R3m-phase InGaZnO4 doped on the In site at Re/(Re + In) = 11.1 at.% (1.4×10²¹ Re atoms/cm³), layered Ga/Zn ordering, periodically repeated neutral impurities, r2SCAN lattice of the pure host crystal, spin-orbit coupling not included by TASK on r2SCAN geometries (remark: not checked against measurements) -> share of the conduction band edge on Re 1.5 %, spin splitting of the conduction band edge (minority minus majority) 0.040 eV